The nearest metal to an H on metal at an O vacancy holding two H (charge 0) in InGaZnO₄ in the amorphous phase was studied in r²SCAN (remark: such values missed their lab check; a learned potential made the glass; some sites aren't minima in HSE06; some sites include a lasting rearrangement of the glass), where its ⁶⁷Zn QCC magnitude (C_Q), avg. of 14 sites where the metal is Zn equals 18.1 MHz, its minimum magnitude of the ⁶⁷Zn quadrupolar coupling constant C_Q over 14 sites where that atom is Zn equals 11.0 MHz, its maximum magnitude of the ⁶⁷Zn quadrupolar coupling constant C_Q over 14 sites where that atom is Zn equals 33.9 MHz, its 1σ spread in the magnitude of C_Q(⁶⁷Zn) across 14 Zn sites equals 6.9 MHz, its size of the quadrupole coupling C_Q of ⁶⁷Zn (mean over the 8 sites where it's bonded to 3 O and 1 H) equals 19.0 MHz and its size of the quadrupole coupling C_Q of ⁶⁷Zn (mean over the 3 sites where it's bonded to 4 O and 1 H) equals 14.1 MHz.

Within transition-state theory on optB88-vdW//r²SCAN+rVV10, the reaction Ru(tmm)(CO)3 → Ru(tmm)(CO)2* + CO (Ru(tmm)(CO)3 = tricarbonyl(trimethylenemethane)ruthenium) at a full inhibitor layer of butyl(dimethylamino)dimethylsilane (bound by SiMe2(nBu)(NMe2) + H* → SiC6H15* + C2H7N; 0.7 per nm²) on amorphous SiO₂ with a methylated surface, used as a model of SiOCH, having 2.8 Si-CH₃ and 1.4 OH per square nanometer (cell footprint 1.45 nm², gas pressure set to 10 Pa) (remark: not checked against measurements; from a constrained structure, not a true saddle; one patch of a glass that a learned potential made; the slab may have a lower form; with estimated vibrations) is found to have an Arrhenius Ea of the reaction from the adsorbed state at 250 °C of 1.86 eV, a log10 of the surface reaction rate constant relative to the adsorbed state, k in s⁻¹, T = 250 °C of -4.9, a decadic logarithm of the reverse reaction rate constant, k in s⁻¹, at 250 °C of 12.8 and a log10 of the reaction probability per impingement at T = 250 °C of -16.8.